Computed values

Crystal	Space group	Method	m$_{h}$* (harmonic average over directions) [m_0]
Pt$_{3}$S$_{8}$Zr	No. 164	r²SCAN+rVV10	1.446